DFT results

According to PET-MAD-S 1.6 (machine-learned potential), MgZrCuZn in F-43m has an arithmetic mean of the Voigt and Reuss shear moduli of 46.56 GPa, an E_VRH of 120.2 GPa, a c11 of 137.6 GPa, a c12 of 74.60 GPa, a c44 of 60.51 GPa and a Poisson's ratio (Hill) of 0.290.